An O atom (bonded to 1 In, 1 Ga and 1 Zn; 2.92 Å from the defect) at an O vacancy holding one H (charge -1; as H on metal; the missing O was bonded to 2 In and 1 Zn; nearest metals In at 1.9 Å, Zn at 2.2 Å, In at 2.2 Å, Ga at 3.3 Å and Ga at 3.6 Å) in amorphous InGaZnO₄ was studied in r²SCAN (remark: not checked against measurements; a learned potential made the glass; it may ionize in a larger cell; metals trap two of the electrons, and in HSE06 such forms are almost never as stable as charge +1; includes a lasting rearrangement of the glass; without the cell's charged background, about 0.2 eV higher per unit of positive charge; with the core hole its sign may differ), where its initial-state O 1s core-level shift (CLS) from the mean O binding energy in the defect-free film equals -0.32 eV and its defect-induced initial-state shift in the O 1s binding energy of the same atom equals 0.17 eV.